Simulation summary

Calculations on Ga₄Al₂PSb₂As₃ (P1) with HSE12s (remark: doubtful: it includes the strain energy of another functional's geometry) yield an enthalpy of mixing ΔH_mix from the R3 end members Ga₄Al₂PAs₅ and Ga₄Al₂PSb₅ of 14.53 meV atom⁻¹.